DFT results

## Hf-Ga compound Hf₁₀Ga₇ in No. 162, helium at an interstitial site
r2SCAN meta-GGA results
change of the cell's net moment with one He atom added: 0.00 μB

## calcium zirconium nitride (Ca₂Zr₅N₈) in No. 12, helium at an interstitial site
r2SCAN meta-GGA results
change of the cell's net moment with one He atom added: 0.00 μB

## Lu-Pt-Cu compound Lu₆Pt₇Cu in No. 148, helium at an interstitial site
MS2 results
change of the cell's net moment with one He atom added: 0.00 μB

## Sc6Hf3C8 in P-31m, interstitial He
r2SCAN meta-GGA results
change of the cell's net moment with one He atom added: 0.00 μB

## iron platinum phosphide (FePtP₆) in No. 12, helium at an interstitial site
BEEF-vdW results
change of the cell's net moment with one He atom added: 0.00 μB

## calcium titanium tantalum nitride (CaTi₂Ta₄N₁₀) in No. 8, helium at an interstitial site
r2SCAN meta-GGA results
change of the cell's net moment with one He atom added: 0.00 μB

## tantalum ruthenium phosphide (Ta₃Ru₂P₂) in No. 123, helium at an interstitial site
r2SCAN meta-GGA results
change of the cell's net moment with one He atom added: -0.67 μB

## Sr-Ni-Al compound SrNi₇Al₈ in No. 160, helium at an interstitial site
r2SCAN meta-GGA results
change of the cell's net moment with one He atom added: 0.00 μB

## scandium tantalum carbide (Sc₆Ta₂C₇) in No. 225, helium at an interstitial site
r2SCAN meta-GGA results
change of the cell's net moment with one He atom added: -0.89 μB

## hafnium zirconium carbide (HfZr₄C₄) in No. 87, helium at an interstitial site
r2SCAN meta-GGA results
change of the cell's net moment with one He atom added: 0.94 μB

## hafnium molybdenum phosphide (Hf₉Mo₄P) in No. 194, helium at an interstitial site
r2SCAN meta-GGA results
change of the cell's net moment with one He atom added: 0.00 μB

## YNb3O6 in P6322, interstitial He
r2SCAN meta-GGA results
change of the cell's net moment with one He atom added: 0.00 μB

## RbAlTaO3F3 in I212121, interstitial He
r2SCAN meta-GGA results
change of the cell's net moment with one He atom added: 0.00 μB

## AsCuSiZr in No. 129, helium at an interstitial site
r2SCAN meta-GGA results
change of the cell's net moment with one He atom added: 0.00 μB

## scandium zirconium tantalum carbide (Sc₆Zr₂Ta₂C₉) in No. 2, helium at an interstitial site
r2SCAN meta-GGA results
change of the cell's net moment with one He atom added: -0.84 μB

## Ca3N4 in P-1, interstitial He
r2SCAN meta-GGA results
change of the cell's net moment with one He atom added: 0.00 μB